Computed values

Crystal; Space group; Case; lab value; Method; Remark; Mean electron mass [m_e]
C10H8Br2Cl2N2Pd; No. 2; at p = 1 GPa; -; r²SCAN+D3(BJ)-ATM; doubtful; 7.00
LiTaIrAl; No. 216; -; -; HISS; -; 0.35
C4H7I2NS2; No. 9; -; -; HSE06+D3(BJ); doubtful; 8.92
Na2AlH5; P4/mmm; -; -; HSE; -; 0.44
BaRa2Ga3Si3H3; No. 146; -; -; r²SCAN; -; 0.39
ZrGeO4; No. 14; -; -; SCAN; doubtful: the result may have an error that comes from the set-up or the analysis; 0.78
ordered LiTa0.5Nb0.5O3; No. 44; -; -; HSE; -; 0.55
LiAlC; No. 194; -; -; GGA-PBEsol; -; 0.32
Be2Cd3SSe4; No. 119; (001)-plane biaxial strain: +3%; -; r²SCAN; -; 0.16
BaTiO3; No. 11; -; BaTiO3 (phase not stated): electron mass = 10 m_e (smallest effective mass, slightly oxygen-deficient); GLLB-SC; doubtful; 3.35
ordered Mg0.125Zn0.875O; No. 8; (100)-plane biaxial strain: -0.8%; -; GGA-PBEsol; -; 0.17
ordered Al2Si1.5Ge0.5O7; No. 166; -; -; mBJ; -; 0.57
Zn3STe2; P3m1; +1% uniaxial strain along [1-100], other dimensions held; -; HSE; -; 0.18
Au2GeO3; No. 9; -; -; r²SCAN; -; 0.58
Na2SnBrI3; No. 107; -; -; r²SCAN; -; 0.17
TaS2H; R3m; -; -; rVV10; doubtful; 0.69
Cs2K4I5Br; No. 38; strained +5.4% in shear between [001] and [010]; -; r²SCAN; -; 0.37
LiAcFeH6; P3m1; -1% uniaxial strain along [0001]; -; HSE; -; 0.98
rhombohedral Al4C3; -; strained +2.4% in shear between [1-100] and [11-20]; -; GGA-PBEsol; doubtful; 0.35
corundum-type Mg4Ta2O9; P-3c1; +3% biaxial strain in the (11-20) plane; -; GGA-PBEsol; -; 1.37
C6H6N2O2; No. 33; at p = 4 GPa; -; r²SCAN+D3(BJ)-ATM; doubtful: the cell isn't fully relaxed; 2.13
Sr3SiN3; R-3; -; -; GGA-PBEsol; doubtful: the gap is so narrow that the bands may be inverted; 1.91
BaBi2HfO6; No. 146; strained +2.25% in shear between [0001] and [1-100]; -; GGA-PBEsol; doubtful; 0.83
CaMgTi4O10; No. 38; uniaxial strain ε = -1% along [001]; -; r²SCAN; doubtful; 1.34